Computed values

At the r2SCAN-D4//ωB97X-D3(BJ) level, the gas-phase dissociative ionization e⁻ + Ta(NMe2)2 → Ta(NMe2) + NMe2⁺ (rearranged) + 2 e⁻ (remark: not checked against measurements) shows a thermochemical threshold energy at 0 K of 9.68 eV.